Compound & Space group & Method & Result \\
\hline
FeVSe3 & P21 & r²SCAN+rVV10 shifted to the HSE06 gap & principal refractive index at 589 nm (axis nearly normal to the ab plane) 3.51; refractive index along the b axis at 589 nm 4.17; refractive index at 589 nm in a direction 6° from the a axis 4.30 \\
Mo2CrSi & Ama2 & DFT-r2SCAN & Θ_CW 103 K \\